First-principles data

At the optPBE-vdW level, BaCoSe2O8 (R-3) (remark: doubtful) shows a calculated largest eigenvalue gap in the neighborhood of the Fermi level of 0.856 eV.

At the DFT-HSE06 level, As incorporated on the O sublattice (As$_{O}$) (site 1 of 3) in Ta$_{2}$O$_{5}$ (Pmmn, No. 59) (5% As) shows a calculated largest eigenvalue gap in the neighborhood of the Fermi level of 1.629 eV, a calculated energy gap between occupied and unoccupied states of 1.629 eV, a cell spin magnetic moment of 1 μB and a maximum spin magnetic moment on a single atom of 0.417 μB. Measurements on undoped Ta2O5 (phase not stated) find a band gap of 3.85 eV (crystalline).

At the DFT-r2SCAN level, a neutral F vacancy (5-fold site) in Cs2MoF5 (P4/mmm) (32-atom cell) shows a calculated largest eigenvalue gap in the neighborhood of the Fermi level of 2.202 eV and a calculated energy gap between occupied and unoccupied states of 2.202 eV.

According to DFT-HSE06, Bi incorporated on the As sublattice (Bi$_{As}$) in CdSiPAs (I2$_{1}$2$_{1}$2$_{1}$, No. 24) (25% Bi) has a calculated largest eigenvalue gap in the neighborhood of the Fermi level of 1.412 eV and a calculated energy gap between occupied and unoccupied states of 1.412 eV.

According to DFT-r2SCAN, LaScGeO$_{5}$ (C2/c, No. 15) has a calculated largest eigenvalue gap in the neighborhood of the Fermi level of 4.562 eV and a calculated energy gap between occupied and unoccupied states of 4.562 eV.

At the M06 level, Pt incorporated on the Te sublattice (Pt$_{Te}$) (3-fold site) in beta-As$_{2}$Te$_{3}$ (1 in 21) shows a calculated largest eigenvalue gap in the neighborhood of the Fermi level of 1.082 eV and a calculated energy gap between occupied and unoccupied states of 1.082 eV. In the lab, undoped As2Te3 (C2/m) shows a band gap of 1.0 eV (298 K).

At the DFT-HSE06 level, a neutral Ge monovacancy (V$_{Ge}$) (site 5 of 7) in Ge$_{7}$S$_{3}$Se$_{4}$ (Cm, No. 8) (42-atom cell) shows a calculated largest eigenvalue gap in the neighborhood of the Fermi level of 0.515 eV and a calculated energy gap between occupied and unoccupied states of 0.000 eV.

According to DFT-PBEsol, In$_{2}$AlP$_{2}$As (Cm, No. 8) has a calculated largest eigenvalue gap in the neighborhood of the Fermi level of 0.880 eV and a calculated energy gap between occupied and unoccupied states of 0.880 eV.

At the DFT-PBEsol level, SrMg2H6 (P4/mmm) shows a calculated largest eigenvalue gap in the neighborhood of the Fermi level of 2.523 eV and a calculated energy gap between occupied and unoccupied states of 2.523 eV.

At the SCAN0 level, a neutral Cd-on-Zn antisite (Cd$_{Zn}$) in ordered Cd$_{0.75}$Zn$_{0.25}$Te (Pm, No. 6) (32-atom cell) shows a calculated largest eigenvalue gap in the neighborhood of the Fermi level of 2.495 eV and a calculated energy gap between occupied and unoccupied states of 2.495 eV.

At the DFT-HSE06 level, Ag incorporated on the Cd sublattice (Ag$_{Cd}$) (site 2 of 2) in ordered Mg$_{0.5}$Cd$_{0.5}$Se (Cm, No. 8) (1 in 8) shows a calculated largest eigenvalue gap in the neighborhood of the Fermi level of 1.800 eV, a cell spin magnetic moment of 0.999 μB and a maximum spin magnetic moment on a single atom of 0.192 μB.

At the DFT-HSE06 level, S incorporated on the Te sublattice (S$_{Te}$) (site 1 of 2) in CsLaTe$_{2}$ (R3m, No. 160) (1 in 14) shows a calculated largest eigenvalue gap in the neighborhood of the Fermi level of 2.516 eV and a calculated energy gap between occupied and unoccupied states of 2.516 eV.